Q: What does r2SCAN meta-GGA give for Pd2In3 (space group No. 164)?
A: The net magnetic moment is 0.00 μB/atom.

Q: What does r2SCAN meta-GGA give for CoRh2Zn (space group No. 123)?
A: The net magnetic moment is 0.96 μB/atom.

Q: What does r2SCAN meta-GGA give for HfW2O8 (space group No. 198)?
A: The net magnetic moment is 0.00 μB/atom.

Task: estimate the r2SCAN meta-GGA result for Ti2IrBe (space group Fm-3m).
Answer: net magnetic moment 0.07 μB/atom

Q: What does r2SCAN+rVV10 give for Mg2GeTe2Se2 (space group No. 5)?
A: The net magnetic moment is 0.00 μB/atom.

Q: What does r2SCAN meta-GGA give for ScCu4Au (space group No. 216)?
A: The net magnetic moment is 0.00 μB/atom.

Q: What does r2SCAN meta-GGA give for PdAu3Re4N8 (space group No. 194)?
A: The net magnetic moment is 0.00 μB/atom.

Task: estimate the DFT (PBEsol) result for TiSeS (space group No. 62).
Answer: net magnetic moment 0.00 μB/atom

Task: estimate the r2SCAN meta-GGA result for Lu3C2 (space group C2/m) (remark: the magnetic order is undecided).
Answer: net magnetic moment 0.19 μB/atom

Task: estimate the r2SCAN+rVV10 result for GeSbSe (space group No. 12).
Answer: net magnetic moment 0.00 μB/atom

Task: estimate the r2SCAN meta-GGA result for YHf2GaN (space group No. 63).
Answer: net magnetic moment 0.00 μB/atom

Q: What does r2SCAN+rVV10 give for Ca4YTe5 (space group No. 139)?
A: The net magnetic moment is 0.00 μB/atom.

Task: estimate the r2SCAN+rVV10 result for Si2C2O3F6 (space group No. 150).
Answer: net magnetic moment 0.00 μB/atom

Q: What does r2SCAN meta-GGA give for Ni3IrO4 (space group Pm-3m)?
A: The net magnetic moment is 0.00 μB/atom.

Task: estimate the r2SCAN+rVV10 result for K2ZnBe2Te4 (space group No. 62).
Answer: net magnetic moment 0.00 μB/atom

Q: What does r2SCAN meta-GGA give for CsTa2WTeSe3S2 (space group Pmm2)?
A: The net magnetic moment is 0.00 μB/atom.

Q: What does r2SCAN+U give for Cs3VMo2(SO4)6 (space group No. 2) (remark: the magnetic order is undecided)?
A: The net magnetic moment is 0.22 μB/atom.

Task: estimate the r2SCAN meta-GGA result for X1-Lu2SiO5.
Answer: net magnetic moment 0.00 μB/atom

Task: estimate the r2SCAN meta-GGA result for Ti2Cu12O (space group No. 147).
Answer: net magnetic moment 0.00 μB/atom

Task: estimate the r2SCAN meta-GGA result for Mo2Ga3 (space group No. 83).
Answer: net magnetic moment 0.00 μB/atom

Q: What does r2SCAN meta-GGA give for Hg4Ti2Te3S (space group No. 164)?
A: The net magnetic moment is 0.00 μB/atom.

Q: What does HSE06 hybrid DFT give for CuAu-ordered GaAlAs2 (space group No. 115)?
A: The net magnetic moment is 0.00 μB/atom.

Task: estimate the r2SCAN+rVV10 result for Mg7Sc14Ti2Te28Se4 (space group No. 8).
Answer: net magnetic moment 0.00 μB/atom

Q: What does r2SCAN meta-GGA give for Ge3B7As3N7 (space group No. 147)?
A: The net magnetic moment is 0.00 μB/atom.

Task: estimate the r2SCAN meta-GGA result for Ag8Mo3O12(AsO4) (space group No. 115) (remark: the magnetic order is undecided).
Answer: net magnetic moment 0.04 μB/atom

Q: What does r2SCAN+rVV10 give for Ir3In3As4 (space group No. 229)?
A: The net magnetic moment is 0.00 μB/atom.

Q: What does r2SCAN meta-GGA give for Sc2(NH2)F5 (space group No. 5)?
A: The net magnetic moment is 0.00 μB/atom.

Task: estimate the r2SCAN meta-GGA result for Ni2SiP (space group Pbcm).
Answer: net magnetic moment 0.00 μB/atom

Q: What does r2SCANh give for In11Ga12Ge2P23 (space group No. 6)?
A: The net magnetic moment is 0.00 μB/atom.

Task: estimate the r2SCAN meta-GGA result for BaIr3O6 (space group No. 12).
Answer: net magnetic moment 0.10 μB/atom

Q: What does r2SCAN meta-GGA give for BaSrTi2O6 (space group No. 107)?
A: The net magnetic moment is 0.00 μB/atom.

Q: What does r2SCAN meta-GGA give for Mo31Rh5Al4 (space group No. 129)?
A: The net magnetic moment is 0.00 μB/atom.